Simulation summary

ωB97M-V//ωB97X-D3(BJ) gives the gas-phase dissociative electron attachment e⁻ + GeCl2(NEtMe) → GeCl(NEtMe)⁻ + Cl (remark: not checked against measurements) a thermodynamic threshold energy at 0 K of 1.41 eV. r2SCAN-D4//ωB97X-D3(BJ) predicts that the gas-phase dissociative ionization e⁻ + HfF4 → HfF3⁺ + F + 2 e⁻ (remark: not checked against measurements) has a thermodynamic threshold energy at 0 K of 14.95 eV. r2SCAN-D4//ωB97X-D3(BJ) gives the gas-phase ion-pair formation e⁻ + Rh(MeCp)(C2H4) → Rh(C2H4)⁺ + MeCp⁻ + e⁻ (remark: not checked against measurements) a thermodynamic threshold energy at 0 K of 8.94 eV. r2SCAN-D4//ωB97X-D3(BJ) predicts that the gas-phase dissociative ionization e⁻ + ScMe2 → ScMe⁺ + CH3 + 2 e⁻ (remark: not checked against measurements) has a thermodynamic threshold energy at 0 K of 8.63 eV. ωB97M-V//ωB97X-D3(BJ) gives the gas-phase dissociative electron attachment e⁻ + ZnMe2(PH3) → ZnMe(PH3) + CH3⁻ (remark: not checked against measurements) a thermodynamic threshold energy at 0 K of 3.14 eV. r2SCAN-D4//ωB97X-D3(BJ) predicts that the gas-phase dissociative ionization e⁻ + CF3CH=CHF → CF3 + CHF=CH⁺ (rearranged) + 2 e⁻ (parent molecule: (E)-1,3,3,3-tetrafluoropropene) has a thermodynamic threshold energy at 0 K of 13.15 eV. B2GP-PLYP-D3(BJ)//ωB97X-D3(BJ) gives the gas-phase dissociative ionization e⁻ + GaClBr2 → GaBr2⁺ + Cl + 2 e⁻ (remark: not checked against measurements) a thermodynamic threshold energy at 0 K of 11.80 eV. r2SCAN-D4//ωB97X-D3(BJ) gives the SnFCl + Cl⁺ + 2e⁻ channel in the electron ionization of gas-phase SnFCl2 (remark: not checked against measurements) a thermodynamic threshold energy at 0 K of 14.93 eV. B2GP-PLYP-D3(BJ)//ωB97X-D3(BJ) gives the gas-phase dissociative electron attachment e⁻ + CuCl(vtms) → Cu(vtms)⁻ (as loosely held pieces) + Cl (vtms: vinyltrimethylsilane) (remark: not checked against measurements) a thermodynamic threshold energy at 0 K of 4.27 eV. PBE0-D3(BJ)//ωB97X-D3(BJ) predicts that the gas-phase ion-pair formation e⁻ + Si(OH)(OEt) → Si(OEt)⁺ + OH⁻ + e⁻ (remark: not checked against measurements) has a thermodynamic threshold energy at 0 K of 9.78 eV. CCSD(T)//ωB97X-D3(BJ) predicts that the gas-phase ion-pair formation e⁻ + Al(iPr)Cl → Al(iPr)⁺ + Cl⁻ + e⁻ (remark: not checked against measurements) has a thermodynamic threshold energy at 0 K of 7.42 eV. CCSD(T)//ωB97X-D3(BJ) gives the gas-phase ion-pair formation e⁻ + RuMe(CO) → Ru(CO)⁺ + CH3⁻ + e⁻ (remark: not checked against measurements; some of this molecule's thresholds have a large triples correction) a thermodynamic threshold energy at 0 K of 9.86 eV. ωB97M-V//ωB97X-D3(BJ) gives CS⁺ formation from gas-phase CS2 (e⁻ + CS2 → CS⁺ + S + 2e⁻) (remark: not checked against measurements) a thermodynamic threshold energy at 0 K of 16.05 eV. r2SCAN-D4//ωB97X-D3(BJ) gives the dissociation of an isolated CCl2BrI molecule into CClBrI and Cl⁻ upon capture of a free electron (remark: not checked against measurements) a thermodynamic threshold energy at 0 K of -0.89 eV. B2GP-PLYP-D3(BJ)//ωB97X-D3(BJ) predicts that gas-phase negative ion formation via e⁻ + IrOCl → IrO⁻ + Cl (remark: not checked against measurements) has a thermodynamic threshold energy at 0 K of 2.24 eV. r2SCAN-D4//ωB97X-D3(BJ) predicts that the reaction Ru(PF3)3(g) + e⁻ → Ru(PF3)2(g) + PF3⁻(g) (remark: not checked against measurements; a ground state's spin is unsure) has a thermodynamic threshold energy at 0 K of 1.98 eV. CCSD(T)//ωB97X-D3(BJ) predicts that the gas-phase ion-pair formation e⁻ + MoMeF → MoF⁺ + CH3⁻ + e⁻ (remark: not checked against measurements) has a thermodynamic threshold energy at 0 K of 10.38 eV. r2SCAN-D4//ωB97X-D3(BJ) gives the reaction SbO(OH)2(g) + e⁻ → SbO(OH)(g) + OH⁻(g) (remark: not checked against measurements) a thermodynamic threshold energy at 0 K of 0.29 eV. r2SCAN-D4//ωB97X-D3(BJ) gives the electron-impact fragmentation of Ta(NH2)2 gas into the positive ion Ta(NH2)⁺ and the negative ion NH2⁻ (remark: not checked against measurements; a ground state's spin is unsure) a thermodynamic threshold energy at 0 K of 10.53 eV. ωB97M-V//ωB97X-D3(BJ) predicts that e + CF3CHFCF3 → CF3 + CF3CHF+ + 2e (dissociative ionization, gas phase) (parent molecule: 1,1,1,2,3,3,3-heptafluoropropane) has a thermodynamic threshold energy at 0 K of 13.55 eV. r2SCAN-D4//ωB97X-D3(BJ) gives the gas-phase dissociative ionization e⁻ + CoCl2(NMe3) → CoCl(NMe3) + Cl⁺ + 2 e⁻ (remark: not checked against measurements) a thermodynamic threshold energy at 0 K of 16.81 eV. ωB97M-V//ωB97X-D3(BJ) predicts that electron-impact ion-pair formation from gas-phase AlHFCl giving AlFCl⁺ and H⁻ (remark: not checked against measurements) has a thermodynamic threshold energy at 0 K of 11.01 eV. r2SCAN-D4//ωB97X-D3(BJ) predicts that the gas-phase dissociative electron attachment e⁻ + BCl2(NMe2) → BCl2 + NMe2⁻ (remark: not checked against measurements) has a thermodynamic threshold energy at 0 K of 4.55 eV. r2SCAN-D4//ωB97X-D3(BJ) predicts that the gas-phase dissociative electron attachment e⁻ + (CH2SiH2)3 → C3H11Si3 (SMILES [CH]1[SiH2]C[SiH2]C[SiH2]1) + H⁻ (parent molecule: 1,3,5-trisilacyclohexane) (remark: not checked against measurements) has a thermodynamic threshold energy at 0 K of 3.31 eV. B2GP-PLYP-D3(BJ)//ωB97X-D3(BJ) predicts that electron-impact ion-pair formation from gas-phase CBrI2 giving CBrI⁺ and I⁻ (remark: not checked against measurements) has a thermodynamic threshold energy at 0 K of 7.30 eV. ωB97M-V//ωB97X-D3(BJ) gives e + FeH(CO)3 → CO + FeH(CO)2+ + 2e (dissociative ionization, gas phase) (remark: not checked against measurements; far from the other functionals; a ground state's spin is unsure; a structure keeps a stray imaginary mode) a thermodynamic threshold energy at 0 K of 8.63 eV. CCSD(T)//ωB97X-D3(BJ) gives gas-phase negative ion formation via e⁻ + RuO2H → RuO2⁻ + H (remark: not checked against measurements; some of this molecule's thresholds have a large triples correction) a thermodynamic threshold energy at 0 K of 0.39 eV. ωB97M-V//ωB97X-D3(BJ) predicts that the gas-phase dissociative ionization e⁻ + ZnCl(acac) → ZnCl + acac⁺ (rearranged) + 2 e⁻ (acac: acetylacetonato) (remark: not checked against measurements) has a thermodynamic threshold energy at 0 K of 12.42 eV. r2SCAN-D4//ωB97X-D3(BJ) gives the SiH2(NC4H8) + H⁺ + 2e⁻ channel in the electron ionization of gas-phase SiH3(NC4H8) (ligand: pyrrolidino) (remark: not checked against measurements) a thermodynamic threshold energy at 0 K of 17.16 eV. PBE0-D3(BJ)//ωB97X-D3(BJ) predicts that the gas-phase dissociative electron attachment e⁻ + BMeI2 → BI2 + CH3⁻ (remark: not checked against measurements) has a thermodynamic threshold energy at 0 K of 4.35 eV. B2GP-PLYP-D3(BJ)//ωB97X-D3(BJ) gives SiHF2⁺ formation from gas-phase SiHF3 (e⁻ + SiHF3 → SiHF2⁺ + F + 2e⁻) (remark: not checked against measurements) a thermodynamic threshold energy at 0 K of 15.30 eV. r2SCAN-D4//ωB97X-D3(BJ) predicts that the gas-phase dissociative electron attachment e⁻ + BMeF2 → BMeF + F⁻ (remark: not checked against measurements) has a thermodynamic threshold energy at 0 K of 3.94 eV.